Calculated properties

Li2CaZr2N4 [R-3m] | r²SCAN | density ρ 4.68 g/cm³ | energy relative to competing phases 0 meV/atom | atomisation energy per atom 5.48 eV per atom